DFT results

CaMnSiO5H [#19] / r2SCAN+U / average Ca Bader charge 1.64 e / average Mn Bader charge 1.86 e / average H Bader charge 0.67 e / average Si Bader charge 3.31 e / average O Bader charge -1.49 e
In2IrSr8 [#12] / r²SCAN / average Sr Bader charge 1.09 e / average Ir Bader charge -3.29 e / average In Bader charge -2.70 e